Calculated properties

AuBr<sub>7</sub>Cs<sub>4</sub> (space group C2/m, no. 12); r2SCAN+rVV10; states at the Fermi level: 0.082 per eV per atom
ScMg2Ru (space group P4mm); r2SCAN meta-GGA; states at the Fermi level: 0.45 per eV per atom